DFT results

With LAK on r²SCAN geometries, we obtain for an O atom (of a hydroxyl; neighbours Ga at 1.96 Å (which has 5 O), Zn at 2.07 Å (5 O), In at 2.55 Å (5 O); H at 1.000 Å; 1.0 Å from the defect) at interstitial H (charge -1; as a hydroxyl; nearest metals Ga at 2.6 Å, Zn at 2.6 Å, Zn at 2.8 Å, In at 2.9 Å and In at 3.1 Å) in amorphous InGaZnO4 (remark: such values missed their lab check; a learned potential made the glass; metals trap two of the electrons, and in HSE06 such forms are almost never as stable as charge +1) a ¹⁷O quadrupole coupling C_Q (eQV_zz/h) of -4.41 MHz and an EFG asymmetry parameter η of 0.67.